DFT (PBEsol) gives K2CaCdSb2 [P-4m2] a volume of 33.6 Å³/atom.

PET-OMat-S (machine-learned potential) predicts that Cu3 Nb1 Ru3 Ta2 Ti3 [Cmm2] has a volume of 15.1 Å³/atom.